compound & space group & case & theory & remark & result \\
\hline
orthorhombic silicon diarsenide & - & Sn-on-As substitution, 4h position, fractional coordinates 0.1, 0.61, 0.5, optimal growth conditions for forming this defect & r²SCAN+rVV10 with HSE06 band edges & - & formation energy (charge +1, Fermi level at VBM) 1.04 eV; formation energy (charge 0, Fermi level at VBM) 0.82 eV; formation energy (charge -1, Fermi level at VBM) 1.36 eV \\
silver selenite & #14 & Cd-on-Ag substitution, Wyckoff position 4e at (0.23, 0.08, 0.13) & HSE06 & - & (+/-) defect level above the top of the valence band 2.94 eV; (+/-) defect level below the bottom of the conduction band 0.40 eV \\
Cu2HgSiTe2S2 & C2 & P on Si's site & HSE06 & - & (+/0) defect level above the top of the valence band 1.01 eV; (+/0) defect level below the bottom of the conduction band 0.00 eV \\
(100) zinc tin phosphide surface & #115 & top layer half a layer of SnP, then ZnP & r2SCAN & - & outward displacement of the outermost Sn atoms relative to the slab centre -0.26 Å; outward displacement of the outermost P atoms relative to the slab centre -0.62 Å \\
(110) Mg₃Sn₂O₇ surface & #36 & top layer O, then Mg and O, from the bulk band edges & r2SCAN & - & valence band maximum below the vacuum level 7.1 eV \\
YSc₃O₆ & #206 & N-on-O substitution, at the chemical potential limit most favorable to the defect & r²SCAN with HSE06 band edges & further charges may be stable & midgap formation energy 1.74 eV \\
niobium trisulfide-I & - & O-on-S substitution, 2i site at (0.38, 0.38, 0.19), under the growth conditions most favorable for the defect & r²SCAN+rVV10 with HSE06 band edges & - & midgap formation energy 1.20 eV \\
(001) ZrPd surface & #63 & top layer ZrPd, then ZrPd & r2SCAN & - & directionally averaged tensile surface stress 1.9 N/m \\